When the Cu-Na pair (Cu_{Zn}–Na_{Zn}) in zinc monoxide (q = -1, S = 1/2, approximate Cs symmetry) is calculated with PBEsol on HSE06 geometries, the net spin magnetization summed over all Cu sites is 0.58 electrons, the net spin magnetization summed over all Na sites is 0.00 electrons, the net spin magnetization summed over all O sites is 0.39 electrons and the net spin magnetization summed over all Zn sites is 0.03 electrons.